Li4BeO3 (Cc) | r2SCAN shifted to the HSE06 gap | refractive index n (λ → ∞) 1.62 | ε_∞ 2.61 | refractive index at a wavelength of 589 nm 1.63 | Δn(λ → ∞) 0.025 | birefringence value (Δn) at λ = 589 nm 0.027 | Abbe coefficient 52
C14H28MnN6O4S2 (P-1) | r2SCAN+rVV10 shifted to the HSE06 gap | refractive index n (λ → ∞) 1.64 | ε_∞ 2.70 | refractive index at a wavelength of 589 nm 1.67 | Δn(λ → ∞) 0.089 | birefringence value (Δn) at λ = 589 nm 0.100 | Abbe coefficient 42
alpha-Rb2Te (Pnma) | r2SCAN+rVV10 shifted to the HSE06 gap | refractive index n (λ → ∞) 1.98 | ε_∞ 3.93 | refractive index at a wavelength of 589 nm 2.13 | Δn(λ → ∞) 0.020 | birefringence value (Δn) at λ = 589 nm 0.027 | direct-transition absorption onset at α = 1 × 10⁴ cm⁻¹ 2.71 eV
GeO (P212121) | r2SCAN shifted to the HSE06 gap | refractive index n (λ → ∞) 2.47 | ε_∞ 6.08 | refractive index at a wavelength of 589 nm 2.67 | Δn(λ → ∞) 0.307 | birefringence value (Δn) at λ = 589 nm 0.420 | direct-transition absorption onset at α = 1 × 10⁴ cm⁻¹ 1.66 eV [measured: GeO (amorphous): refractive index = 1.78]